Within ωB97X-D3(BJ), gaseous NbCl5(AsH3) (name: (arsine)pentachloroniobium) is found to have a Hirshfeld charge q(Nb) of 0.66 e, a minimum Hirshfeld charge on a single Cl atom of -0.19 e, a highest net charge on an individual chlorine atom from Hirshfeld population analysis of -0.13 e and a Hirshfeld charge on the arsine ligand of 0.23 e.
Within HISS, substitutional N on an O site with added H near the amorphous HfO2/amorphous InGaZn4O7 interface (distance from interface 1 into the amorphous InGaZn4O7: 0.5 Å) (remark: one site in one model; shallow levels aren't counted; the passivant doesn't stay bonded at the defect; a nearby site is lower; a lower state of another sort isn't counted; includes a wider rearrangement of the stack; its depth differs with its charge) is found to have a stable charge state q at E_F = E_V (amorphous InGaZn4O7) of 4 e and a most stable charge state when E_F lies at the CBM of a-InGaZn4O7 of 0.00 e.
Within transition-state theory on HSE06-D3(BJ)//r2SCAN+rVV10, the reaction N-H* + MoO2Cl2 → N-MoO2Cl* + HCl at a full inhibitor layer of butylamine (bound by BuNH2 → C4H11N*; 1.7 per nm²), less one molecule per cell, on amorphous Si3N4 with 4.3 NH2 and 4.3 NH per nm² (1.16 nm² cell, gas at 10 Pa) (remark: not checked against measurements; from a constrained structure, not a true saddle; its edge-sharing tetrahedra may be unusually reactive; one patch of a glass that a learned potential made; the products lie above the transition state; the slab has a lower form; with estimated vibrations) is found to have an Arrhenius E_a of the reaction from the adsorbed state at 400 °C of 0.53 eV, a base-10 logarithm of the unimolecular rate constant from the adsorbed state in s⁻¹ at 400 °C of 9.2 and a decadic logarithm of the reaction probability per incident molecule at 400 °C of 0.0.
Ru2P [Pnma] was studied in r2SCAN+rVV10//rev-vdW-DF2 (remark: not checked against measurements; has imaginary modes), where its harmonic Gibbs free energy of formation at 200 °C from solid Ru and black phosphorus equals -0.456 eV per atom, its harmonic Gibbs free energy of formation at 300 °C from solid Ru and black phosphorus equals -0.457 eV per atom and its harmonic Gibbs free energy of formation at 400 °C from solid Ru and black phosphorus equals -0.459 eV per atom.
Si-Si bond cleavage in Si(OH)3-SiH2OH (a cluster model of silicon) by HF in aqueous solution (microsolvated by 3 extra waters, 1 mol/L etchant, associative route) was studied in LC-ωPBE-D3(BJ)/SMD//B3LYP-D4 (remark: this method missed its lab check), where its ΔG of the reactant complex vs. separated reactants (25 °C) equals 17.5 kJ/mol, its ΔG at 25 °C from the separated reactants to the first transition state (Si–F bond formation with hydrogen transfer) equals 55.2 kJ/mol, its G(first intermediate, adduct) − G(separated reactants) at 25 °C equals 34.0 kJ/mol, its free energy of the second transition state (Si–Si bond breaking) with respect to the isolated reactants at 25 °C equals 98.5 kJ/mol, its relative Gibbs energy ΔG of INT2 (bond cleaved, incoming group bound to the central atom, 25 °C, separated reactants as zero) equals 64.7 kJ/mol and its ΔG‡ of TS3 (step with 2 H transfers) with respect to the separated reactants at 25 °C equals 74.1 kJ/mol.
Cu in an interstitial position (Cu_i) in rutile SnO2 [P4_2/mnm] (at the chemical-potential limit giving the lowest formation energy, Δμ(Cu) = 0 eV (elemental reference)) was studied in r2SCAN with HSE06 band edges (remark: a lower state may be missing; not checked against measurements), where its energy of formation for net charge +2 with the electron chemical potential at the VBM equals -2.42 eV, its energy of formation for net charge +1 with the electron chemical potential at the VBM equals -0.20 eV and its formation energy (E_F = E_g/2) equals 0.44 eV.
C in an interstitial position (C_i) in Nb [Im-3m] (ground-state site, C–Nb coordination number 6, carbon uptake from CH4 with H2 evolution) was studied in RPBE on rescaled r2SCAN geometries (remark: the same calculation in r2SCAN missed its lab check on heats of solution), where its solution energy E_sol excluding zero-point energy equals 0.53 eV and its ΔE_sol (with r2SCAN ZPE correction) equals -0.01 eV.
Within r2SCAN+rVV10, the reaction SiMe3(NMe2) → SiMe3* + NMe2* (SiMe3(NMe2) = (dimethylamino)trimethylsilane) on a-MoO3 with 4.1 OH/nm² (Mo native oxide model) (simulation cell cross-section 1.46 nm²) (remark: this method missed its lab check on barriers; a lower, reacted state exists; an electron probably moves on adsorption; one patch of a glass that a learned potential made; the adsorbed molecule is an ion) is found to have an E_a from the adsorbed state of 1.10 eV.
Within PBE0-D3(BJ)//ωB97X-D3(BJ), the gas-phase dissociative ionization e⁻ + AlCl(OEt) → AlCl⁺ + OEt + 2 e⁻ (remark: not checked against measurements; a structure keeps a stray imaginary mode) is found to have a thermodynamic threshold (T = 0 K) of 11.86 eV.
a two-atom system of uncharged Ar and I in free space (lowest-lying state found, classical elastic scattering, repulsive part of the interaction, Ar initially at rest, vs. I lab kinetic energy) was studied in scalar-relativistic r2SCAN (remark: not checked against measurements), where its S_n(E = 418 eV) equals 755 eV Å², its S_n(E = 1253 eV) equals 1330 eV Å², its S_n(E = 4177 eV) equals 2180 eV Å² and its S_n(E = 12530 eV) equals 3160 eV Å².
a cluster of 2 Ta atoms on a single layer of 1T-HfS2 (unreacted with the surface) was studied in GGA-PBEsol (remark: the same calculation in r2SCAN+rVV10 missed its lab check; rests on an intact structure that is metastable against reacting with the surface), where its energy of the heaped or upright form less the flat-lying form equals 1.64 eV.
Within RPBE//rev-vdW-DF2, decomposition of adsorbed CHCCCHCHC to adsorbed CCHCHC and adsorbed CHC on the Rh(211) surface is found to have a transition-state energy relative to the adsorbed reactant of 1.32 eV.
MgIn3 [Pm-3m] (r2SCAN structure) was studied in r²SCAN, where its specific Sharvin conductance, (001) plane equals 0.767 ×10¹⁵ S/m², its specific Sharvin conductance, (110) plane equals 0.782 ×10¹⁵ S/m² and its specific Sharvin conductance, (111) plane equals 0.764 ×10¹⁵ S/m².
Within r²SCAN, a free-standing (110) nanofilm (thickness 0.46 nm) of TiSi2 [Cmcm] (8-layer slab, Si-terminated on both sides, outermost Si–Si interlayer spacing 0.40 Å before relaxation) is found to have an electronic density of states at the Fermi energy, N(E_F) of 0.657 states/(eV atom).
Isopropoxodimethylaluminium adsorbed on a full inhibitor layer of acetylacetone (enol) (bound by Hacac → C5H7O2* + ½ H2; 2.5 per nm²) on bare Ru(0001) (1.57 nm² cell) was studied in r2SCAN+rVV10, where its shortest O–H distance between the molecule and an inhibitor (O in the molecule, H in the inhibitor) equals 1.35 Å, its shortest Al–O distance between the molecule and an inhibitor (Al in the molecule, O in the inhibitor) equals 1.88 Å, its Δz of the precursor's Al from the undisturbed layer's top heavy atom, positive above it equals -1.6 Å and its net charge of the adsorbed molecule by Bader charge analysis equals 0.10 e.
NH2 adlayer on Si-terminated CoSi2(111) (cell cross-section 1.12 nm^2) was studied in rev-vdW-DF2, where its work function at a coverage of 0.9 per nm² equals 4.62 eV, its mean Bader charge per adsorbate at 0.9 per nm² equals -0.63 e, its work function at a coverage of 3.6 per nm² equals 3.27 eV, its mean Bader charge per adsorbate at 3.6 per nm² equals -0.65 e, its work function at a coverage of 5.4 per nm² equals 3.02 eV and its mean Bader charge per adsorbate at 5.4 per nm² equals -0.68 e.
Within ωB97M-V/C-PCM//B3LYP-D4, the formation of CH3COOH and GeF(OH)(SiH3)2 from CH3C(O)OOH and GeHF(SiH3)2 in aqueous solution (purely implicit solvation in pure water, undissociated molecules at 1 M) (remark: checked against only a few measurements) is found to have a reaction free energy at 25 °C of -369.2 kJ/mol.
Al(CH3CH(CH3)O)I2* → Al(CH3CH(CH3)O)I* + I* on the Al-terminated γ-TiAl(110) surface was studied in r2SCAN+rVV10//rev-vdW-DF2 (remark: the same calculation in rev-vdW-DF2 missed its lab check; the slab's lower magnetic state isn't used; the top lies below the separated reactants or products), where its transition-state energy relative to the adsorbed reactant equals 0.13 eV and its apparent activation barrier, referenced to the gas-phase reactant equals -2.89 eV.
Within r²SCAN, an O vacancy (charge +1; the missing O was bonded to 1 Ga and 3 Zn; nearest metals Ga at 1.7 Å, Zn at 2.1 Å, Zn at 2.4 Å, Zn at 2.7 Å and Zn at 3.3 Å) in a-InGaZnO (In:Ga:Zn = 1:3:6) (remark: not checked against measurements; a learned potential made the glass; this form is never the stable one in HSE06) is found to have a standard deviation of the full EPR spectrum due to In, Ga and H hyperfine splittings of 112.0 mT, a standard deviation of the full EPR spectrum due to In, Ga and H hyperfine splittings excluding the largest-contributing nucleus of 15.6 mT and a PR_spin (fraction of cell, ≈150 atoms) of 0.040.
Within r²SCAN, H bound to a monovacancy in Ti [P6_3/mmc] (H coordinated by 5 Ti, vacancy formation energy included, H referenced to gas-phase H2) (remark: not checked against measurements) is found to have a solution energy E_sol excluding zero-point energy of 1.52 eV and a heat of solution with zero-point correction of 1.58 eV.
gaseous CS (name: carbon monosulfide) was studied in ωB97M-V//ωB97X-D3(BJ), where its vertical ionization potential equals 11.52 eV and its AIE equals 11.46 eV.
the gas-phase dissociative ionization e⁻ + ReO3Br → ReO3 + Br⁺ + 2 e⁻ was studied in CCSD(T)//ωB97X-D3(BJ) (remark: not checked against measurements; some of this molecule's thresholds have a large triples correction), where its thermodynamic threshold (T = 0 K) equals 15.24 eV.
O adatom on a freestanding TiS3 monolayer was studied in HSE (remark: the same atoms are lower as another defect; such values missed their lab check), where its donor level (+/0) above E_v equals 0.34 eV, its donor level (+/0) below E_c equals 0.75 eV and its position of the +1/0 defect transition level relative to E_vac equals -5.42 eV.
the gas-phase dissociative electron attachment e⁻ + ZnH(hmds) → ZnH⁻ + hmds (hmds: bis(trimethylsilyl)amido) was studied in PBE0-D3(BJ)//ωB97X-D3(BJ) (remark: not checked against measurements), where its thermodynamic threshold (T = 0 K) equals 3.11 eV.